DFT results

According to DFT (PBEsol), Ag diffusion along the Σ17 (410)[001] symmetric tilt grain boundary in fcc Cu (remark: the same calculation in r2SCAN missed its lab check) has an E(substitutional Ag) − E(most stable Ag state there) of 0.00 eV, an E(Ag_Cu + V_Cu pair) − E(most stable Ag state there) of 0.48 eV and an E(Ag interstitial or interstitialcy) − E(most stable Ag state there) of 0.33 eV.